According to RPBE, a single Cu adatom at a B step (with a triangular microfacet), with W in every second site of its edge, of Cu(111) (remark: the same calculation in r2SCAN+rVV10 missed its lab check on barriers; the adatom is partly embedded, or the surface buckles under it; the added element's arrangement is assumed) has a hopping barrier along the step's foot of 0.494 eV.
According to rev-vdW-DF2 on r2SCAN+rVV10 geometries, one He atom in amorphous HfSiO4 (at one cell's lowest site, centred 2.7 Å from the nearest atom of the undisturbed glass, closest contact He to O 2.72 Å) (remark: not checked against measurements; a learned potential made the glass) has a solution energy (from the free gas, negative if bound) of -0.03 eV.
According to scalar-relativistic CCSD(T), the Se–Ir pair (neutral atoms, isolated) (pair energy minus the sum of the isolated-atom energies, lowest state found) (remark: not checked against measurements; lacks spin-orbit coupling, which matters here) has an interaction energy (1.8 Å apart) of -0.362 eV and an interaction energy (2 Å apart) of -3.063 eV.
At the rev-vdW-DF2 level, an ordered monolayer of the phosphonic acid C12H27O3P (R-PO(OH)2 → RPO3H* + ½ H2, R = dodecyl) on clean W(110) (surface density 4.72 molecules per nm², 1 in each cell) (remark: this kind of calculation missed its lab check; such changes were mostly too negative) shows a change in work function on coating of -3.13 eV.
According to r2SCAN+rVV10, the reaction HfH* + F* + H2(g) → HfH2* + HF(g) at a top Hf atom (originally bonded to already come out onto the surface, 6.3 Å from its site, and has 6 F) on fluorinated monoclinic HfO2(-111), with 18.3 F per nm² (in a rebuilt form of the surface, 1.31 nm² cell) (remark: not checked against measurements; the surface has many rebuilt forms, and lower ones may exist; the surface is metastable, as it has a lower form) has a reaction energy of the ligand's uptake of 2.20 eV.
According to rev-vdW-DF2, a vacancy of Se beside a vacancy of Se in the same plane in free-standing monolayer GeSe (puckered) (remark: the same atoms are lower as another defect; such values missed their lab check) has a transition level above valence band (+1/0) of -0.18 eV, a transition level below conduction band (+1/0) of 1.36 eV and a transition level relative to the vacuum level (+1/0) of -4.89 eV.
According to PBEsol on HSE06 geometries, N on O's site in bixbyite In2O3 (space group Ia-3) (charge +3, spin 1, about C1 symmetry, nucleus: N with 1 O at 1.26 Å and 1 In at 2.32 Å, part of the defect and with the most spin) has an isotropic ¹⁴N hyperfine coupling a of 12.7 MHz, an axial ¹⁴N hyperfine coupling b (A∥ = a + 2b) of -15.2 MHz, a quadrupole coupling eQVzz/h of ¹⁴N of 2.05 MHz and a net spin on the atom (in its Voronoi cell) of 1.119 electrons.
At the LAK on r2SCAN geometries level, a Zn atom (bonded to 4 O; to 5 O without the defect; 2.74 Å from the defect) at interstitial H (charge -1; as a hydroxyl; nearest metals Zn at 2.4 Å, In at 2.5 Å, Zn at 2.7 Å, Zn at 2.7 Å and In at 2.9 Å) in non-crystalline In–Ga–Zn oxide with [In]:[Ga]:[Zn] = 2:1:2 (remark: such values missed their lab check; a learned potential made the glass; metals trap two of the electrons, and in HSE06 such forms are almost never as stable as charge +1; includes a lasting rearrangement of the glass) shows a quadrupole coupling C_Q of ⁶⁷Zn of 24.3 MHz.
At the hybrid DFT (HSE06) level, an O vacancy plus added NH near the interface between amorphous HfO₂ and the amorphous In₂O₃ beneath it (0.6 Å into the a-In₂O₃ from interface 1) (remark: one site in one model; a lower structure may be missing; includes a wider rearrangement of the stack; not checked against measurements) shows a binding energy (positive if bound) relative to a free NH radical (charge +2 before and after) of 2.70 eV.
According to RPBE//rev-vdW-DF2, the dissociation step *CH₃CH → *CH₃ + *CH on the (111) facet of NiSi terminated by both Ni and Si has an activation barrier from the adsorbed reactant of 2.05 eV.
According to ωB97M-V/SMD//B3LYP-D4 with no outer waters, [W(OH)₂(H₂O)₄]²⁺ dissolved in water (octahedral structure, 2S + 1 = 3) has a HOMO energy of -8.588 eV, a LUMO energy (may be a diffuse state) of 0.162 eV, a continuum solvation energy of -1034.5 kJ/mol and a dipole moment (about the center of mass) of 14.24 D.
At the transition-state theory on r2SCAN+rVV10 level, the reaction Si-CH3 + NH3 → Si-NH2 + CH4 of one molecule with one Si-CH3 bond in low-k organosilicate glass (SiCOH) with a 1:3 CH3:Si ratio (Si₃₀C₁₀O₅₅H₃₀ supercell) (attack on Si bonded to 3 O and 1 C, cleaving one typical 1.83 Å bond to C that carries 3 H and 1 Si, at 108°, 112° and 113° to that bond) (remark: not checked against measurements; the glass is a bond-switching model; no tunnelling or back reaction) shows a log10 of the prefactor in s⁻¹ (including the zero-point term, 25 °C) of 13.9, a log10 of the rate constant in s⁻¹ (once the molecule is beside the bond, 400 °C) of -4.7, a log10 of the rate per bond in s⁻¹ (in equilibrium with the gas at 1 bar, 400 °C) of -9.6, a log10 of the prefactor in s⁻¹ (including the zero-point term, 400 °C) of 12.6, a log10 of the rate constant in s⁻¹ (once the molecule is beside the bond, 900 °C) of 2.2 and a log10 of the rate per bond in s⁻¹ (in equilibrium with the gas at 1 bar, 900 °C) of -3.0.
At the DFT (r2SCAN) level, interstitial H in amorphous In-Ga-Zn oxide (In:Ga:Zn = 3:2:1) (charge +1, as a hydroxyl whose O is bonded to Ga at 2.04 Å, Zn at 2.19 Å, In at 2.21 Å, with the next O 2.04 Å from H) (remark: a learned potential made the glass; this method's wavenumbers just missed their lab check) shows a harmonic O-H stretch wavenumber of 3594 cm-1, a O-H bond length of 0.974 Å and a Bader charge of H of 0.59 e.
According to ωB97X-D3(BJ), gaseous ReMe⁻ (sextet, anion of: methylrhenium) has a zero-point energy of 0.899 eV, a lowest harmonic wavenumber of 423 cm-1 and a highest harmonic wavenumber of 3045 cm-1.
According to LAK + defect scattering theory, substitutional vanadium in Rh (space group Fm3̄m) has a residual resistivity in the dilute limit of 2.47 μΩ cm per at.%.
At the LAK ΔSCF on r2SCAN geometries level, an O atom (of a hydroxyl; neighbours Ga at 2.00 Å (which has 5 O), In at 2.28 Å (5 O); H at 0.982 Å; 0.98 Å from the defect) at interstitial H (charge +1; as a hydroxyl; nearest metals Ga at 2.4 Å, In at 2.6 Å, Ga at 2.8 Å, Ga at 2.9 Å and Zn at 3.0 Å) in a-InGaZnO₄ (remark: a learned potential made the glass; includes a lasting rearrangement of the glass; without the cell's charged background, about 0.2 eV higher per unit of positive charge) shows a core-level O 1s binding-energy shift (relative to its element's mean in the defect-free film) of 1.07 eV.
According to DFT (PBEsol), substitutional Cd in fcc Ir (remark: this method missed its lab check) has a relaxation volume of 3.7 Å³, a slope of the formation energy with tensile biaxial strain in the (111) plane of -132 meV/% and a slope of the formation energy with tensile strain under uniaxial stress along [100] of -38 meV/%.
At the LC-ωPBE-D3(BJ)/SMD//B3LYP-D4 level, the aqueous cleavage of the Ge-Si bond of Ge(OH)2F-SiH3 (a cluster model of SiGe) by OH⁻ (3 further explicit waters, etchant at 1 mol/L, associative path) (remark: this method missed its lab check) shows a Gibbs energy of the reactant complex relative to the separated reactants (25 °C) of 4.9 kJ/mol, a Gibbs energy of the first transition state relative to the separated reactants (Ge-O forms and H transfer, 25 °C) of 22.7 kJ/mol, a Gibbs energy of the intermediate relative to the separated reactants (adduct, 25 °C) of -20.7 kJ/mol, a Gibbs energy of the second transition state relative to the separated reactants (Ge-Si breaks and H transfer, 25 °C) of 103.6 kJ/mol and a Gibbs energy of the product complex relative to the separated reactants (25 °C) of -50.7 kJ/mol.
According to rev-vdW-DF2, the dissociation of adsorbed CO₂ into adsorbed CO and O on Mo/Si-terminated tetragonal MoSi₂(110) (remark: not checked against measurements) has a reaction energy (each species adsorbed separately) of -1.32 eV.
According to HISS, an As-for-O substitution in monoclinic HfO₂ (at the O site with 3 Hf neighbors (average distance 2.08 Å), spin moment 0 μB in the +1 charge state and 1 μB in the 0 charge state) (remark: it has rearranged away from the named sites; a lower electronic state was found; one charge is never the lowest (negative U); such values missed their lab check) has a vertical emission energy if radiative (electron capture at charge +1) of 0.43 eV and a vertical photoionization energy (electron release from charge 0) of 4.24 eV.
According to r2SCAN + SOC, Ni3Sn-type La3Al (space group P63/mmc) (r2SCAN structure) has a ballistic conductance per area (across the (0001) plane) of 0.376 ×10¹⁵ S/m², a ballistic conductance per area (across the (10-10) plane) of 0.530 ×10¹⁵ S/m², a ballistic conductance per area (across the (11-20) plane) of 0.525 ×10¹⁵ S/m² and a ballistic conductance per area (across the (10-11) plane) of 0.469 ×10¹⁵ S/m².
According to DFT (PBEsol), a S-for-Al substitution in B2 RuAl (remark: not checked against measurements) has an isotropic principal value of the elastic dipole (positive if it expands the crystal) of -3.7 eV.
At the r2SCAN+rVV10 level, the reaction B-O + NH3 → B-NH2 + H-O of one molecule with one B-O bond in B- and P-doped silica glass with B:P:Si = 3:2:14 (simulated as Si₂₈B₆P₄O₇₅) (one typical scissile bond of 1.37 Å, first coordination shell of the attacked B: 3 O, of the leaving O: 1 B and 1 Si subtending 138°) (remark: the glass is a bond-switching model) shows a zero-point correction to the energy of the molecule beside the bond before it reacts (relative to the free gas and the empty glass) of 0.17 eV, a zero-point correction to the transition-state energy (relative to the free gas and the empty glass) of 0.01 eV and a zero-point correction to the reaction energy (from the free gas and the empty glass) of 0.10 eV.
According to r2SCAN+rVV10, substitutional niobium at the Hf site in the 180° polarization domain wall lying on (100) in Pca2_1 HfO₂ (DW type: tetragonal pattern conserved with no polar-layer offset, charge: +1, defect position in nonpolar parent cell: (0, 0, 0), DW area per defect: 51 Å², DW motion: O stays in its cation tetrahedron) (remark: not checked against measurements; the fixed cell favours places midway through a step; depends on the cell's width; uncorrected for its images' field, which can attract the wall) has a barrier for the wall to step through the defect (easier direction) of 0.513 eV, a barrier for the wall to step through the defect (harder direction) of 0.516 eV, a highest overall climb for the wall to pass the defect (easier direction) of 0.513 eV and a highest overall climb for the wall to pass the defect (harder direction) of 0.516 eV.
At the RPBE level, the jump of one host Ta atom into a neighboring Ta vacancy in TaSi2 (space group P6222) (3.24 Å jump with fractional vector 0.5, 0, -0.33) (remark: not checked against measurements) shows an energy barrier of 5.27 eV.
According to scalar-relativistic ωB97M-V, the Na–Pb pair (neutral atoms, isolated) (pair energy minus the sum of the isolated-atom energies, lowest state found) (remark: not checked against measurements) has an interaction energy (0.25 Å apart) of 8608.9 eV, an interaction energy (0.3 Å apart) of 5539.2 eV, an interaction energy (0.35 Å apart) of 3746.2 eV, an interaction energy (0.4 Å apart) of 2629.5 eV, an interaction energy (0.45 Å apart) of 1888.6 eV and an interaction energy (0.5 Å apart) of 1378.1 eV.
According to HSE06-D3(BJ)//r2SCAN+rVV10 with a ωB97M-V cluster correction, the reaction O-H* + MoF6 → O-MoF5* + HF on OH-functionalized 4H-SiC(0001) with one group on each top-layer Si atom (cell footprint 0.98 nm²) (remark: not checked against measurements; on the hexagonally stacked one of this polytype's two terraces) has a reaction energy (from the separated reactants to the adsorbed products) of -0.42 eV, a reaction energy (from the separated reactants to the separated products) of -0.02 eV and a desorption energy of the gaseous product of 0.40 eV.
At the ωB97M-V//ωB97X-D3(BJ) level, the precursor complex in the gas-phase ligand metathesis of MoO₂I₂ with AlCl₃ giving MoO₂ClI and AlCl₂I (singlet state) (remark: not checked against measurements) shows an enthalpy at 298 K relative to the separated reactants of -93.0 kJ/mol.
At the r2SCAN on PBEsol geometries level, randomly distributed Pt vacancies in PtAl (space group P2₁3) (c = 6.2/100 per lattice site, or 12% relative to Pt sites only) shows a rough share of the projected density of states at the Fermi level (on Al) of 16 % and a rough share of the projected density of states at the Fermi level (on Pt) of 84 %.
At the DFT (r2SCAN) level, Cl on the Ni sublattice at the Σ9 (221)[11̄0] symmetric tilt GB of CsCl-ordered NiAl (most open Ni substitutional site, solute coverage 1/0.74 nm⁻²) (remark: not checked against measurements) shows a segregation energy from a substitutional site in bulk NiAl (negative if bound) of -1.14 eV.
According to HSE06 on r2SCAN geometries, an In atom (bonded to 5 O; 2.88 Å from the defect) at an O vacancy holding one H (charge +1; as H on metal; the missing O was bonded to 3 In; nearest metals In at 2.1 Å, In at 2.2 Å, In at 2.9 Å, In at 3.5 Å and Zn at 3.6 Å) in amorphous In-Zn oxide (In:Zn = 1:5) (remark: such values missed their lab check, which had only other elements; a learned potential made the glass) has a quadrupole coupling C_Q of ¹¹⁵In of 287 MHz.
According to RPBE//rev-vdW-DF2, the reaction CC(C)CHCHCC* → CCHCHC(C)C* + C* on Ru(10-15) has an activation barrier from the adsorbed reactant of 1.45 eV.